formula; space group; system; theory; remark; result
gas-phase dissociation GaH2(NEt2) → GaH2 + NEt2; -; -; ωB97M-V//ωB97X-D3(BJ); not checked against measurements; bond cleavage energy at 0 K 3.35 eV
amorphous InGaO_x (In/Ga = 1/1); -; "O atom (bonded to 1 In and 2 Ga; 2.82 Å from the defect) at interstitial H (charge -1; as a hydroxyl; nearest metals Ga at 2.4 Å, Ga at 2.5 Å, In at 2.7 Å, In at 2.7 Å and Ga at 2.7 Å)"; HSE06 on r2SCAN geometries; "such values missed their lab check; a learned potential made the glass; metals trap two of the electrons, and in HSE06 such forms are almost never as stable as charge +1; includes a lasting rearrangement of the glass"; oxygen-17 quadrupolar coupling C_Q 5.63 MHz
4H-silicon carbide; P6_3mc, hexagonal; Ga-on-Si substitution (Ga(Si)), polytype 4H, site Si_h, q = -1, N_def = 1E20 cm^-3, T = 300 K, BTE-RTA, carrier scattering excluded; HSE06 (partly with r2SCAN force constants) + T-matrix and Boltzmann transport; "the same calculation in r2SCAN missed its lab check on dopants that give free carriers; the defect's scattering is probably a little low; from a small supercell, whose images affect the defect strongly"; "frequency at which the cumulative κL reaches 50% of its total 2.7 THz; phonon mean free path Λ corresponding to a normalized cumulative thermal conductivity of 50% 1300 nm"
low-density non-crystalline InGaZnO4 (mass density 5.24 g/cm³); -; "O atom (bonded to 1 In and 3 Zn; 3.22 Å from the defect) at interstitial H (charge +1; as a hydroxyl; nearest metals Zn at 2.4 Å, In at 2.6 Å, Zn at 2.6 Å, Zn at 2.8 Å and In at 2.9 Å)"; LAK on r2SCAN geometries; "such values missed their lab check; a learned potential made the glass"; oxygen-17 quadrupolar coupling C_Q 1.72 MHz
amorphous form of AlOF; -; ligand transfer F* + Al(CH3)3 → CH3* + AlF(CH3)2, which hands CH3 to a top Al atom (originally bonded to 4 F and 2 O), 1.39 nm² supercell; rev-vdW-DF2//r2SCAN+rVV10; "not checked against measurements; one site of one small amorphous model; the starting site has a lower form"; "reactant adsorption energy before reaction (negative means binding) -1.28 eV; net reaction energy including product desorption, relative to the separated reactants 0.19 eV"
short-circuited thin-film capacitor of (001)-oriented P4mm BaTiO3 contacted by the SrO planes of two SrRuO3(001) electrodes; -; 17 cation planes thick, ending in TiO2, cubic perovskite SrRuO3 strained to fit the film, abrupt single-domain model, with Hf in place of all the outermost cations at its top interface, polarized toward the top interface, planes counted from the interface that the polarization points away from; r2SCAN+rVV10; not checked against measurements; "polar cation–anion off-centring along the film normal in cation layer 7 0.09 Å; polar cation–anion off-centring along the film normal in cation layer 8 0.07 Å; polar cation–anion off-centring along the film normal in cation layer 9 0.09 Å; polar cation–anion off-centring along the film normal in cation layer 10 0.07 Å; polar cation–anion off-centring along the film normal in cation layer 11 0.09 Å; polar cation–anion off-centring along the film normal in cation layer 12 0.07 Å"
pristine AlN(10-10); -; "surface Al atom (bonded to 3 N, and to S of the adsorbate; level with the adsorbate-free surface's top heavy atom; Al-N 1.80 to 1.92 Å, Al-adsorbate S 2.54 Å) beside reacted EtSH (split into C2H5S (on Al) and H (on N)), adsorption density 1.08 nm⁻²"; HSE06 ΔSCF on r2SCAN+rVV10 geometries; "its lab check passed, but had no case like this; its calibration, in a metal, may not carry over; other products may be lower"; Al 2p3/2 binding energy (referenced to the vacuum level of the adsorbate-free surface, calibrated to one measured line) 77.91 eV
the first transition state in the aqueous cleavage of the Si-O bond of Si(OSi(OH)3)F2-OSi(OH)3 (a cluster model of SiO2) by HF; -; "3 further explicit waters, etchant at 1 mol/L, associative path; at this point: Si-F forms and H transfer"; B3LYP-D4/C-PCM; -; "length of the Si–O bond to the leaving group 1.617 Å; imag. freq. (abs. value) 246 1/cm; incipient Si–F bond length 2.262 Å; angle between the forming bond and the leaving-group bond 82 degrees"
vitreous Si2N2O; -; reaction Si-N + H2O → Si-OH + H-N of one molecule with one Si-N bond, at one 1.87 Å Si–N bond selected for a low-energy product, attacked Si coordinated by 1 O and 3 N, leaving N by 3 Si at 89° and 153° to that bond; PBE0-D3(BJ) on r2SCAN+rVV10 geometries; "not checked against measurements; a learned potential made the glass"; encounter complex energy relative to the infinitely separated molecule and glass -0.44 eV
gaseous SO2H2; -; name: dihydridodioxosulfur; binary-encounter-Bethe (BEB) theory on Hartree-Fock orbitals with an ωB97M-V threshold; not checked against measurements; "total EI cross section (15 eV) 0.265 Å²; total EI cross section (20 eV) 1.20 Å²; total EI cross section (30 eV) 3.06 Å²; total EI cross section (50 eV) 4.97 Å²; total EI cross section (70 eV) 5.65 Å²; total EI cross section (100 eV) 5.82 Å²"
(Ga, V)-codoped t-Hf0.5Zr0.5O2 (P42/nmc) with dopants on 9.38% and 9.38% of cation sites, respectively; -; stress-free, Hf13Zr13Ga3V3O64 SQS supercell, one configuration; DFT (LDA); "not checked against measurements; the tetragonal cell is distorted, and is tetragonal only on average"; direction-averaged optical permittivity 5.53
reaction Ni(CO)4* → Ni(CO)3* + CO* on Al/Ni-terminated NiAl(110) precovered with 5.3 CH3 per nm²; -; supercell area of 0.94 nm²; rev-vdW-DF2; "this method missed its lab check on clean surfaces' barriers; the layer rearranges into a lower form than its reference; counts from the reactant's rearranged layer; the top may be too high, as its layer is in a higher form than the reactant's"; activation energy (Ea) relative to the adsorbed reactant state 0.15 eV